First-principles data

| crystal | symmetry | case | theory | remark | extrinsic diffusion activation energy (fixed vacancy concentration) [eV] |
|---|---|---|---|---|---|
| RhAl | Pm-3m | Cu migration by the vacancy mechanism, on Rh's site, paired with a vacancy of Rh | PBEsol on r2SCAN geometries | the same calculation in r2SCAN missed its lab check; an upper bound | 3.39 |
| TaN | P-62m | Fe migration by the vacancy mechanism, on Ta's site, paired with a vacancy of Ta | PBEsol on r2SCAN geometries | the same calculation in r2SCAN missed its lab check; may not be converged with the cell's size | 3.87 |